Calculated properties

We ran CCSD(T)//PBE0-D3(BJ) on the gas-phase reaction PH2(tBu) + H2O → PH(tBu)(OH) + H2 (remark: not checked against measurements) and found that its reaction enthalpy at 298 K is 9.6 kJ/mol.
We ran detailed balance with unit sticking on RPBE//rev-vdW-DF2 on CH2CCCCH2 adsorbed on the (010) surface of ScSi with mixed Sc/Si termination (lattice parameters c < a < b) (remark: the same calculation in rev-vdW-DF2 missed its lab check on binding energies) and found that its log10 of the desorption rate constant in s⁻¹ (200 °C) is -5.2, its log10 of the desorption rate constant in s⁻¹ (300 °C) is -1.2 and its log10 of the desorption rate constant in s⁻¹ (400 °C) is 1.6.
We ran transition-state theory on ωB97M-V//r2SCAN+rVV10 on the etch step (*Si)GeF3 + HF(g) → *SiH + GeF4(g) (HF breaking the last Ge-Si back bond; once the site has reacted with 2 F2; Ge in place of the reacting Si atom) on silicon (100)-(2×1) with a single fluorine on each dimer atom (1.18 nm² surface cell) (remark: r2SCAN+rVV10 missed its lab check on barriers) and found that its log10 of the rate of crossing the barrier in s⁻¹ (from the gas at 1 Torr, per free site, 25 °C) is -29.7, its log10 of the rate of crossing the barrier in s⁻¹ (from the gas at 1 Torr, per free site, 250 °C) is -15.8, its log10 of the rate of crossing the barrier in s⁻¹ (from the gas at 1 Torr, per free site, 600 °C) is -8.3, its log10 of the rate constant of crossing the barrier in s⁻¹ (from the adsorbed state, 25 °C) is -25.3, its log10 of the rate constant of crossing the barrier in s⁻¹ (from the adsorbed state, 250 °C) is -9.0 and its log10 of the rate constant of crossing the barrier in s⁻¹ (from the adsorbed state, 600 °C) is -0.4.
We ran G0W0 from r2SCAN + r2SCAN relaxation energies on interstitial chromium (Cr_{i}) in t-ZrO2 (remark: a lower state may be missing; less sure for a partly filled d or f shell; the host's gap may be too narrow; not converged with the cell's size; not checked against measurements) and found that its transition level above valence band (+1/0) is 4.71 eV.
When the reaction Ru(C6H6)(chd) → C12H13Ru* + H* (by C-H scission; Ru(C6H6)(chd) = (benzene)(1,3-cyclohexadiene)ruthenium) on Pt(111) (clean surface) (1.07 nm² slab cell, gas phase at 10 Pa) is calculated with transition-state theory on optB88-vdW//r2SCAN+rVV10 (remark: r2SCAN+rVV10 missed its lab check on sticking probabilities; a lower, reacted state exists; its electronic state is in doubt; the saddle may be that of another motion), the Arrhenius activation energy of the reaction from the adsorbed state (250 °C) is 0.50 eV, the log10 of the rate constant of the reaction from the adsorbed state in s⁻¹ (250 °C) is 7.8, the log10 of the reverse rate constant in s⁻¹ (250 °C) is -1.4 and the log10 of the reaction probability per collision (250 °C) is 0.0.
When gaseous MoCl5(NCO)⁻ (doublet, anion of: pentachloro(isocyanato)molybdenum) is calculated with ωB97X-D3(BJ), the shortest Mo-Cl distance (center to ligand) is 2.291 Å, the longest Mo-Cl distance (center to ligand) is 2.328 Å, the Mo-N distance is 1.955 Å, the smallest Cl-Mo-Cl angle is 90 degrees, the largest Cl-Mo-Cl angle is 178 degrees and the smallest Cl-Mo-N angle is 88 degrees.
We ran r2SCAN on r2SCAN+rVV10 cells on amorphous Si3N4 (remark: a learned potential made the glass) and found that its static dielectric constant is 8.44 and its electronic dielectric constant is 4.11.
We ran rev-vdW-DF2//r2SCAN+rVV10 on the etch step (*O)SiF3 + CH3F(g) → *OCH3 + SiF4(g) (CH3F breaking the last Si-O back bond; once the site has reacted with 2 HF) on amorphous SiO2 with 4.1 OH per nm² (at the Si that starts bonded to F at 1.56, F at 1.57, F at 1.57 and O at 1.60 Å, whose 1.60 Å bond breaks, 1.45 nm² cell) (remark: not checked against measurements; one patch of a glass that a learned potential made; one site of one small amorphous model; the surface is metastable, as it has a lower form) and found that its adsorption energy before reaction (negative if bound) is -0.33 eV, its reaction energy (from the separated reactants to the separated products) is 0.05 eV, its reaction energy (from the separated reactants to the separated products, at the best site found) is -0.15 eV and its reaction energy (from the separated reactants to the adsorbed products, before desorption) is -0.19 eV.
We ran HSE06 on Zn on Al's site in α-Al2O3 (R-3c) (in its lowest form at each charge) (remark: not checked against measurements) and found that its lowest principal value of the elastic dipole (positive if it expands the crystal) (charge -1, Fermi level at the valence band top) is 2.8 eV, its middle principal value of the elastic dipole (positive if it expands the crystal) (charge -1, Fermi level at the valence band top) is 12.9 eV and its highest principal value of the elastic dipole (positive if it expands the crystal) (charge -1, Fermi level at the valence band top) is 12.9 eV.
We ran HSE06 on near-interface V_Ga, fully strained (pseudomorphic) Al0.5Ga0.5N on GaN(0001) (d = 6.0 Å into Al0.5Ga0.5N from interface 2, (000-1) N-face of GaN abutting Al0.5Ga0.5N, NN: 4 N) (remark: one site in one model; a nearby site is lower; a lower state of another sort isn't counted; this method missed its lab check) and found that its effective correlation energy U (charge -2) is 0.37 eV.
When polar orthorhombic (Pca21) HfO2 with La on 3.12% of the cation sites and Nb on 3.12% of the cation sites (stress-free cell, one SQS of composition Hf30LaNbO64, uniform +P to -P reversal, polar ↔ spacer layers) is calculated with LDA (remark: not checked against measurements), the energy of the reversed state relative to the start, with the dopants left in place is 0.2 meV per formula unit and the spontaneous polarization (half the charge switched along c) is 56.1 μC/cm².
We ran ωB97M-V/SMD//B3LYP-D4 with 12 explicit outer waters on [Ba(H2O)9]2+ (solvent: water) (capped square antiprismatic, singlet) and found that its mean total intrinsic atomic orbital charge on the outer waters is 0.43 e.
We ran r2SCAN on an In atom (bonded to 6 O; 3.96 Å from the defect) at an O vacancy holding one H (charge +1; as H on metal; the missing O was bonded to 1 In and 2 Ga; nearest metals Ga at 1.7 Å, Ga at 1.9 Å, In at 2.2 Å, Ga at 3.4 Å and In at 3.4 Å) in amorphous In-Ga-Zn-O (In:Ga:Zn = 1:4:1) (remark: such values missed their lab check, which had only other elements; a learned potential made the glass) and found that its quadrupole coupling C_Q of ¹¹⁵In is -129 MHz and its field-gradient asymmetry η is 0.39.
We ran transition-state theory on ωB97M-V//r2SCAN+rVV10 on the reaction MoOF5* + H2 → MoHF5(OH)* on amorphous TiO2 with 4.1 OH per nm², carrying the product of O-H* + MoF6 → O-MoF5* + HF (with that O pulled off the surface in the product's settled form) (1.46 nm² slab cell, gas phase at 10 Pa) (remark: not checked against measurements; one patch of a glass that a learned potential made; the precursor's own reaction is doubtful; the reference surface relaxed to a lower form; with estimated vibrations) and found that its log10 of the rate constant of the reaction from the adsorbed state in s⁻¹ (250 °C) is -13.7.
When polar o-ZrO2 with 6.25% of the cations replaced by Y and 1.56% of the O sites left vacant as compensation (film orientation (111), biaxial strain -1%, one Zr30Y2O63 SQS, switching path: uniform, polar ↔ spacer layer swap) is calculated with HSE06 on r2SCAN+rVV10 geometries, the computed band gap (at the transition state) is 5.11 eV.
We ran r2SCAN on an O atom (neighbours Ga at 1.91 Å (which has 5 O), Zn at 2.01 Å (4 O), Zn at 2.03 Å (4 O), Zn at 2.19 Å (5 O)) in low-density amorphous InGaZnO4 (5.53 g/cm³) (defect-free, melt-quenched sample 5) (remark: not checked against measurements; a learned potential made the glass) and found that its initial-state O 1s binding-energy shift (relative to its element's mean in the defect-free film) is 0.36 eV.